Within PBEsol on HSE06 geometries, the Al-vacancy pair (Al$_\text{Si}$–V$_\text{C}$) in 4H-SiC (space group No. 186) (4H polytype, charge -2, spin 1/2, on the hexagonal site of Si and the quasi-cubic site of C, about Cs symmetry, nucleus: C with 3 Si at 1.84 to 1.86 Å and 1 Al at 2.05 Å, 3.57 Å from the atom with the most spin, mean of 2 alike) is found to have an isotropic ¹³C hyperfine coupling constant of 11.2 MHz, a ¹³C anisotropic hyperfine parameter b (A∥ = a + 2b) of 1.99 MHz and a site spin magnetisation (Voronoi-cell integration) of 0.020 electrons.

Within PBE0-D3(BJ)//ωB97X-D3(BJ), the gas-phase dissociative ionization e⁻ + FeCp2 → FeCp⁺ + Cp + 2 e⁻ (remark: not checked against measurements) is found to have a 0 K thermochemical threshold energy of 10.48 eV.

Within rev-vdW-DF2, N$_{2}$H$_{4}$* → 2 NH$_{2}$* on NH-precovered Ir(111) (7.8 NH/nm²) (1.03 nm² cell) (remark: the barrier may be too high, as the path starts above the reactants' lowest state; the layer rearranges into a higher form than its reference, and a lower one may exist) is found to have a stretched N–N distance of the dissociating bond in the transition state of 1.74 Å, a ν$_{imag}$ of the transition state (magnitude, slab frozen) of 449 1/cm, a total net Bader charge of the adsorbed species in the TS geometry of 0.01 e and a zero-point energy correction to the forward activation energy of -0.09 eV.

Within HSE06 + Boltzmann transport with a constant mean free path, NbVP (space group No. 62) (r2SCAN structure, axes b < a < c) (remark: not checked against measurements) is found to have a three-axis-averaged transverse orbital Δρ/ρ(0) at Bℓ = 100 T nm (ℓ the mean free path) of 2.6 %, a three-axis-averaged transverse orbital Δρ/ρ(0) at Bℓ = 1000 T nm (ℓ the mean free path) of 56 %, an orbital LMR at B × MFP = 100 T nm (mean of three axes) of 1.4 % and an orbital LMR at B × MFP = 1000 T nm (mean of three axes) of 27 %.

Within transition-state theory on PBEsol with r²SCAN+rVV10's prefactor, a single Cu adatom at an A-type step on Cu(111) with Ge in every other edge site (remark: the same calculation in r2SCAN+rVV10 missed its lab check on barriers; the added element's arrangement is assumed; only a scale, as the barrier is under 3 kT) is found to have a Γ$_{hop}$ per path on the terrace at 100 °C of 1.4e+11 s⁻¹, a Γ$_{hop}$ per path on the terrace at 250 °C of 3e+11 s⁻¹ and a Γ$_{hop}$ per path on the terrace at 400 °C of 4.6e+11 s⁻¹.

gaseous IrCp(PH3) (name: (cyclopentadienyl)(phosphine)iridium) was studied in binary-encounter-Bethe (BEB) theory on Hartree-Fock orbitals with an ωB97M-V threshold (remark: not checked against measurements; Hartree-Fock's electronic state may differ from DFT's), where its total cross section for ionization by electron impact at 50 eV equals 21.4 Å², its total cross section for ionization by electron impact at 70 eV equals 22.2 Å², its total cross section for ionization by electron impact at 100 eV equals 21.4 Å², its total cross section for ionization by electron impact at 200 eV equals 16.7 Å², its total cross section for ionization by electron impact at 500 eV equals 9.75 Å² and its total cross section for ionization by electron impact at 1000 eV equals 5.89 Å².

Within PBE0-D3(BJ)//ωB97X-D3(BJ), the gas-phase dissociative ionization e⁻ + AsMe2(NCO) → AsMe2⁺ + NCO + 2 e⁻ (remark: not checked against measurements) is found to have a 0 K thermochemical threshold energy of 11.34 eV.

Within r2SCAN, Cl solute at the Σ9(221)[1$\bar{1}$0] STGB in fcc Rh (one solute atom per 0.87 nm²) (remark: not checked against measurements; the host has moments that may be an artifact) is found to have a surface segregation energy from a substitutional site in bulk Rh, solute left at its as-cleaved site (negative if bound) of -4.21 eV.

Within ωB97M-V//ωB97X-D3(BJ), gaseous OsO2Cl (name: chlorodioxoosmium) is found to have a ground-state spin multiplicity (2S + 1) of 2.

Within r²SCAN-D4//ωB97X-D3(BJ), the gas-phase dissociation B(OMe) → B + OCH3 (remark: not checked against measurements) is found to have a 0 K bond dissociation energy of 6.04 eV.

Within scalar-relativistic ωB97M-V, an isolated neutral S–Te atom pair (lowest electronic state found, spin-unrestricted) (remark: unlike r2SCAN's) is found to have a N$_{α}$ − N$_{β}$ at R = 0.3 Å of 0.00.

Within transition-state theory on optB88-vdW//r²SCAN+rVV10, the reaction [C4H7O]* + Ru(EtCp)(dmpd) → dmpd* + [C4H7O]Ru(EtCp)* (Ru(EtCp)(dmpd) = (2,4-dimethylpentadienyl)(ethylcyclopentadienyl)ruthenium) at a full inhibitor layer of butanal (bound by butanal → C4H7O* + ½ H2; 3.8 per nm²) on Ru (0001), bare (1.57 nm² cell, gas at 10 Pa) (remark: not checked against measurements; from a constrained structure, not a true saddle; the final products' energy is unknown; with estimated vibrations) is found to have a log10 of the net rate per site in s⁻¹ at 150 °C, ignoring competing reactions of -53.9, a log10 of the net rate per site in s⁻¹ at 250 °C, ignoring competing reactions of -43.8 and a log10 of the net rate per site in s⁻¹ at 350 °C, ignoring competing reactions of -36.9.